DFT results

* Cu1 Ti1 W1 [#129]: DFT (PBEsol) lowest optical-branch frequency at the BZ center (negative for an imaginary mode) 110.8 cm-1, phonon-induced electrical resistivity parallel to the basal plane at room temperature 11.08 uOhm cm, phonon-limited resistivity along the c axis at room temperature 20.44 uOhm cm, λ 0.256, electron mean free path (EMFP) at room temperature 9.868 nm
* Li2SnSTe2 [P3m1]: rev-vdW-DF2 lowest optical-branch frequency at the BZ center (negative for an imaginary mode) 44.92 cm-1
* Mn2 Si2 Y1 [#139], same cell size and shape as ScMn2Si2: HSE06 hybrid DFT (remark: doubtful) lowest optical-branch frequency at the BZ center (negative for an imaginary mode) 177.9 cm-1
* Pt3PdSi2 [C222]: DFT (PBEsol) lowest optical-branch frequency at the BZ center (negative for an imaginary mode) 92.03 cm-1, λ 0.251, electron mean free path (EMFP) at room temperature 29.64 nm